First-principles data

| formula | symmetry | method | formation enthalpy [eV atom⁻¹] |
|---|---|---|---|
| NaCaBr$_{3}$ | R$\bar{3}$, rhombohedral | r2SCAN+rVV10 | -2.09 |
| SrPb4S5 | Immm | r2SCAN+rVV10 | -1.03 |
| BaFeO$_{3}$ | P6$_{3}$/mmc, hexagonal | r2SCAN+U | -2.18 |
| La$_{2}$Zn$_{3}$InGa$_{4}$ | P$\bar{4}$m2, tetragonal | r2SCAN | -0.56 |
| La$_{5}$Rh$_{4}$Si$_{10}$ | P4/mbm, tetragonal | r2SCAN | -0.80 |
| MgRhAl$_{2}$ | Cmcm, orthorhombic | r2SCAN | -0.60 |
| C$_{2}$H$_{8}$Br$_{3}$CuNO | P$\bar{1}$, triclinic | r2SCAN+rVV10 | -0.46 |
| ScHfTe4 | P2/m | r2SCAN+rVV10 | -1.05 |
| HoRhGe | Pnma, orthorhombic | r2SCAN | -1.08 |
| La3Sn4Bi | I4/mcm | r2SCAN | -0.85 |
| Mg$_{5}$VRh$_{6}$ | Cmmm, orthorhombic | r2SCAN | -0.53 |
| La$_{2}$HgGe$_{2}$ | P4/mbm, tetragonal | r2SCAN | -0.81 |
| NaRuO$_{2}$ | C2/m, monoclinic | r2SCAN | -1.31 |
| C$_{22}$H$_{28}$Br$_{2}$N$_{4}$O$_{2}$PtS$_{2}$ | P$\bar{1}$, triclinic | r2SCAN+rVV10 | -0.18 |
| Sc$_{15}$C$_{19}$ | P4/mnc, tetragonal | r2SCAN | -0.56 |
| ZnGa$_{5}$ | P4/mmm, tetragonal | r2SCAN | 0.13 |
| BaBiSe$_{2}$F | P4/nmm, tetragonal | r2SCAN+rVV10 | -1.97 |
| Sc3Ni8In | R3m | r2SCAN | -0.44 |
| La$_{5}$Cu$_{2}$Au$_{3}$Al$_{15}$ | I4mm, tetragonal | r2SCAN | -0.64 |
| CaMgCu2P2 | P-3m1 | r2SCAN | -0.75 |
| LaSc$_{6}$Zr$_{2}$ | P$\bar{6}$m2, hexagonal | r2SCAN | 0.08 |
| Ag$_{3}$BiSe$_{4}$ | I$\bar{4}$2m, tetragonal | r2SCAN+rVV10 | -0.07 |
| KLiZrCl6 | P-31c | r2SCAN+rVV10 | -2.22 |
| FeZr$_{4}$S$_{8}$ | C2/m, monoclinic | r2SCAN | -1.63 |